Computed values

Within PET-MAD-S 1.6 (machine-learned potential), AgLi2AsTe4 (I-42m) is found to have a heat of formation of -0.39 eV per atom.
Sn2S3Se (No. 12) was studied in r2SCAN+D3(BJ), where its heat of formation equals -0.54 eV per atom.
Within DFT (LDA), CrTi5ZrN7 (R3m) (remark: doubtful: it includes the strain energy of another functional's geometry) is found to have a heat of formation of -2.19 eV per atom.
Within PET-OMat-S (machine-learned potential), orthorhombic URe2 is found to have a heat of formation of -0.02 eV per atom.
Hf4Pd5In (No. 123) was studied in DFT (PBEsol), where its heat of formation equals -0.62 eV per atom.
Sc5Rh4Cu (No. 123) was studied in DFT (PBEsol), where its heat of formation equals -0.87 eV per atom.
L12 Pt3Ge (No. 221) was studied in RPA@PBEsol (remark: doubtful: it includes the strain energy of another functional's geometry), where its heat of formation equals -0.24 eV per atom.
K2InBr4Cl (No. 107) was studied in DFT (PBEsol), where its heat of formation equals -1.45 eV per atom.
LaFeAl2O6 (No. 123) was studied in DFT (r2SCAN) (remark: not the ground state), where its heat of formation equals -2.73 eV per atom.
Within DFT (r2SCAN), Ga4PAsBiSb (Pm) is found to have a heat of formation of -0.21 eV per atom.
Within MACE-MPA-0 (machine-learned potential), Pb5Se3Te2 (No. 166) is found to have a heat of formation of -0.51 eV per atom.
SrRhHgGa2 (No. 123) was studied in DFT (LDA), where its heat of formation equals -0.43 eV per atom.
GdCu2Al3 (No. 191) was studied in PET-OMat-S (machine-learned potential), where its heat of formation equals -0.44 eV per atom.
Within DFT (LDA), Sn2GeZnO4 (Pm) (remark: doubtful: it includes the strain energy of another functional's geometry) is found to have a heat of formation of -1.42 eV per atom.
Within DFT (r2SCAN), CoPd4In5 (No. 123) (remark: doubtful: it includes the strain energy of another functional's geometry) is found to have a heat of formation of -0.42 eV per atom.
Within DFT (LDA), Sr2In6Cd (P-3m1) (remark: doubtful: it includes the strain energy of another functional's geometry) is found to have a heat of formation of -0.38 eV per atom.